Simulation summary

Formula, Space group, System, Theory, Remark, Result
Pd5Re, "Cmmm, #65", -1.2% biaxial strain parallel to (001), r2SCAN meta-GGA, -, "density of states within about 0.2 eV of the Fermi level 0.883 states/eV per atom; energy relative to the unstrained cell 3.976 meV/atom; mean in-plane stress, positive in tension -3.693 GPa"
Ba2BiTaO6, R-3, -, r2SCAN meta-GGA, -, lattice constant a 6.099 Å; lattice constant c 14.72 Å; density 7.989 g/cm³; mean distance to the nearest neighbour 2.179 Å
Sc4Se5Te, "C2, #5", -, GAM, -, formation energy -1.10 eV per atom
Cd5Hg3Se6Te2, "R3m, #160", uniaxial [1-100] strain of -1.5%, HISS, -, volume 29.9 Å³ per atom
CoV, "Pm-3m, #221", -, r²SCAN+SOC, -, net magnetic moment 0.99 μB per atom
Ga3AlBSb5, R3m, +3% biaxial strain in the (0001) plane, HSE06 hybrid DFT, -, theoretical band gap 0.00 eV
CrMoPt2Ni12, Cmmm, +4.5% shear strain between [001] and [010], DFT (PBEsol), -, mean distance to the nearest neighbour 2.456 Å; shortest distance from Cr to its first shell of neighbours 2.480 Å; longest distance from Cr to its first shell of neighbours 2.564 Å
BaSrPt2Zn3, Cm, -, PET-OMat-S (machine-learned potential), -, bulk modulus 57 GPa
C12O12Ru4S4, "I-43m, #217", 3 GPa, GLLB-SC, doubtful, hole mass (harmonic mean over directions) 5.734 m_e
C4NbW2Zr, "Imma, #74", "Imma site ordering, fraction of unlike pairs = 46%", MACE-MPA-0 (machine-learned potential), -, energy relative to the P2/m order 3.026 meV/atom
O3PbZr, "R-3c, #167", -, r2SCAN meta-GGA, -, theoretical smallest direct gap 3.197 eV
Ga2SeTe, "P3m1, #156", -, vdW-DF, doubtful: the gap is so narrow that the bands may be inverted, hole mass (harmonic mean over directions) 0.174 m_e
C10H6O6, C2/c, at 0.5 GPa, PET-OMAD-S+D3(BJ) (machine-learned potential), without LO-TO splitting, highest zone-center phonon frequency 3203 cm⁻¹
InIr4TlU4, "P4/m, #83", +2.25% biaxial strain parallel to (001), DFT (PBEsol), -, theoretical band gap 0.00 eV
Co2Fe3Pd3, "Pmmm, #47", -, BEEF-vdW, -, net magnetic moment 1.59 μB per atom
GeInZr2, "P4/mmm, #123", -, PET-OMat-S (machine-learned potential), without LO-TO splitting, highest zone-center phonon frequency 220 cm⁻¹